Calculated properties

1. alpha-quartz silicon dioxide (P3221), Pd_Si, atoms exchanged with reservoirs of the pure elements: HSE06 hybrid DFT (remark: a hybrid suits this metal reservoir poorly; not checked against measurements) formation energy with Fermi level in mid gap 10.76 eV, most stable charge with Fermi level in mid gap -1 e, formation energy with Fermi level at valence band top (charge +1) 11.09 eV, formation energy with Fermi level at valence band top (charge 0) 11.96 eV, formation energy with Fermi level at valence band top (charge -1) 14.67 eV, formation energy with Fermi level at valence band top (charge -2) 19.92 eV
2. indium(III) antimonide, Ti_In, atoms exchanged with reservoirs of the pure elements: r2SCAN+rVV10 with HSE06 band edges (remark: an unsure finite-size correction; not checked against measurements) formation energy with Fermi level in mid gap 0.68 eV, most stable charge with Fermi level in mid gap 1 e
3. an isolated pair of neutral Mn and Co atoms, lowest electronic state found, relative to the separate atoms: scalar-relativistic LDA (remark: not checked against measurements) interaction energy (1.2 Å apart) 15.02 eV, interaction energy (1.3 Å apart) 7.192 eV, interaction energy (1.4 Å apart) 2.558 eV, interaction energy (1.5 Å apart) -0.232 eV, interaction energy (1.6 Å apart) -1.694 eV, interaction energy (1.8 Å apart) -2.600 eV
4. GaN:Zn,O (layered hexagonal, planarity enforced, Zn = 4.17% of cations, O = 4.17% of anions), σ = 0, single SQS configuration, Ga46Zn2N46O2: HSE06 on r2SCAN+rVV10 geometries (remark: not checked against measurements) highest filled level relative to the wurtzite phase's (aligned at the anions) 0.45 eV, lowest empty level relative to the wurtzite phase's (aligned at the anions) 0.01 eV
5. surface step CH3OH* + O* → CH3O* + OH* on the (10-11) face of ruthenium: optB88-vdW//rev-vdW-DF2 (remark: the same calculation in rev-vdW-DF2 missed its lab check) activation barrier from the separately adsorbed reactants 0.27 eV
6. neutral Ca atom interacting with a neutral Au atom in vacuum, lowest electronic state found, interaction energy divided by the bare nuclear Coulomb repulsion: scalar-relativistic r2SCAN (remark: not checked against measurements) screening function (0.3 Å apart) 0.119, screening function (0.35 Å apart) 0.0931, screening function (0.4 Å apart) 0.0733, screening function (0.45 Å apart) 0.0582, screening function (0.5 Å apart) 0.0469, screening function (0.6 Å apart) 0.0316
7. β-Si3N4(0001) surface terminated with 6.0 OH nm⁻² and 6.0 NH nm⁻², tetrakis(dimethylamido)hafnium adsorbed on a full inhibitor layer of (dimethylamino)trimethylsilane (bound by SiMe3(NMe2) + H* → SiC3H9* + C2H7N; 2.0 per nm²), A = 1.50 nm² per cell: r2SCAN+rVV10 (remark: the slab has a lower form) shortest distance from the molecule's Hf to an inhibitor's H 3.25 Å, height of the precursor's Hf above the undisturbed layer's top heavy atom 4.1 Å, net Bader charge of the adsorbed molecule 0.01 e
8. hydroxylated m-HfO2(-111) with 2.3 terminal and 2.3 bridging OH groups per nm², band of the O-H stretch of OH bonded to Hf (one mode per cell) at the reacting site before the step O-H* + HfBr4 → O-HfBr3* + HBr, in-plane cell area of 1.3 nm²: rev-vdW-DF2 (remark: not checked against measurements) infrared intensity (per cell, field normal to the surface) 12 km/mol
9. otherwise H-covered Si(001)-2×1, band of the rock of GeH3 bonded to Si (mixed with the rock of GeH3 bonded to Ge; motion of the slab's own bonds; 2 modes per cell) at the reacting site after the step Ge2H6(g) → GeH3* + GeH3* (at neighbouring atoms of two dimers in one row (bare Si and bare Ge)), 2.4 nm² cell: r2SCAN+rVV10 (remark: the product may have lower forms) harmonic wavenumber of the band's lowest mode 464 cm-1, harmonic wavenumber of the band's highest mode 476 cm-1
10. amorphous hydrogenated silicon carbide (a-SiC:H) containing 42 at.% hydrogen (Si40C44H60 model), one Xe atom, at the saddle point, passing through a ring of 10 Si and 10 C at one cell's bottleneck, centered 1.31 Å from the nearest atom of the glass before gas insertion, closest approach Xe to H 2.27 Å: r2SCAN+rVV10 (remark: the glass is a bond-switching model) harmonic wavenumber of the guest with the glass held still (highest mode) 160 cm-1, harmonic wavenumber of the guest with the glass held still (2nd highest mode) 100 cm-1
11. two H sitting in one O vacancy of amorphous Ga-Zn oxide having Ga:Zn = 1:2, EF = E_CBM, μ referenced to ½O2 and ½H2: DD-PBE0 (remark: a learned potential made the glass; not checked against measurements) standard deviation over sites of the formation energy (charge +2) 0.66 eV, standard deviation over sites of the formation energy (charge 0) 0.39 eV
12. Al3Ti (I4/mmm), Ti on Al's site paired with one Al vacancy, D022 structure: PBEsol + transition-state theory with r2SCAN vibrations (remark: the same calculation in r2SCAN missed its lab check on diffusion in compounds; its lowest form is Ti vacancy plus 2 × Ti on Al's site) log10 of the defect's own diffusion coefficient in cm²/s at 300 °C (in the basal plane) -14.6
13. F atom elimination from MoF3(NH2) upon gas-phase electron capture to leave the MoF2(NH2)⁻ anion: CCSD(T)//ωB97X-D3(BJ) (remark: not checked against measurements; a ground state's spin is unsure) thermochemical threshold energy at 0 K 3.69 eV
14. reaction Pt(CH3)2(cod)* → Pt(CH2)(CH3)(cod)* + H* on Si-terminated PtSi(011) (axes b < a < c), cod: 1,5-cyclooctadiene: optB88-vdW//rev-vdW-DF2 (remark: the same calculation in rev-vdW-DF2 missed its lab check; it probably has a faster way to split) activation barrier from the adsorbed reactant 1.25 eV, energy of the transition state relative to the gas-phase reactant -0.88 eV
15. Mo(PhEt)2 adsorbed on Mo(110) precovered with 4.6 CN per nm², 1.75 nm² cell, PhEt: ethylbenzene: rev-vdW-DF2 shortest bond from adsorbate C to surface Mo 2.35 Å, longest C-C bond length within the adsorbate 1.53 Å, longest Mo-C bond length within the adsorbate 2.32 Å
16. fluorine incorporated in place of oxygen in an amorphous oxide of In, Ga and Zn in the atomic ratio 1:1:2, on the oxygen site formerly bound to indium at 2.04 and 2.17 Å and to zinc at 2.07 and 2.10 Å: r2SCAN meta-GGA (remark: a learned potential made the glass; not checked against measurements; one site in one model) reaction energy of filling the O vacancy (negative if favourable) (from ½F2, charge 0 when empty and +1 when filled, Fermi level at the conduction band minimum) -3.87 eV, reaction energy of filling the O vacancy (negative if favourable) (from ½F2, charge +2 when empty and +1 when filled, Fermi level at the conduction band minimum) -4.64 eV
17. the gas-phase dissociation BF(OH2) → B(OH2) + F: B2GP-PLYP-D3(BJ)//ωB97X-D3(BJ) (remark: not checked against measurements; the neutral has a lower form) bond dissociation energy at 0 K 7.58 eV
18. amorphous mixed oxide of indium, gallium and zinc in the atomic proportions 3:1:1, O atom (bonded to 2 In and 1 Ga; 3.68 Å from the defect) at interstitial H (charge +1; as a hydroxyl; nearest metals In at 2.5 Å, Ga at 2.6 Å, In at 2.7 Å, In at 2.7 Å and In at 2.8 Å): r2SCAN meta-GGA (remark: not checked against measurements; a learned potential made the glass; without the cell's charged background, about 0.2 eV higher per unit of positive charge; with the core hole its sign may differ) initial-state O 1s binding-energy shift (relative to its element's mean in the defect-free film) -0.10 eV, initial-state O 1s binding-energy shift (relative to the same atom without the defect) 0.11 eV
19. AlH3Cl* + Rh(CO)2* -> RhH(CO)2* + AlH2Cl* on Al/Rh-terminated RhAl (110): rev-vdW-DF2 (remark: this method puts whole depositions too far uphill) reaction energy (each species adsorbed separately) -0.03 eV
20. the reaction AlH3* + CuCl* → AlH3Cl* + Cu* on Al-terminated θ-CuAl2(001): rev-vdW-DF2 (remark: this method missed its lab check; the saddle is only one stage's, and another may be higher; DFT didn't follow the whole path) activation barrier from the separately adsorbed reactants 0.41 eV
21. InP (F-43m) with Ge on 6.25% of the P sites (1.2×10²¹ cm⁻³), periodic array of neutral dopants, at the undoped r2SCAN+rVV10 lattice, no spin-orbit coupling: TASK on r2SCAN geometries (remark: not checked against measurements) Fermi level below the valence band edge 0.221 eV, Fermi level below the conduction band edge 1.886 eV
22. the gas-phase dissociation GeClBr2 → GeBr2 + Cl: PBE0-D3(BJ)//ωB97X-D3(BJ) (remark: not checked against measurements) bond dissociation energy at 0 K 2.13 eV
23. bulk LaF3 (P-3c1), etch reaction LaF3(s) + H2(g) → LaHF2(g) + HF(g): RPBE//r2SCAN+rVV10 (remark: only r2SCAN+rVV10 has a lab check's verdict) overall reaction energy per atom removed 4.78 eV
24. molybdenum disilicide, ledge along [001] on the (110)-oriented surface, C11b structure, unreconstructed, one layer high, from the vicinal (530) surface with terraces 9.0 Å wide: LDA on rescaled PBEsol geometries (remark: such dipoles came out smaller than the few measured ones) step dipole moment per period (positive if it lowers the work function) -0.542 D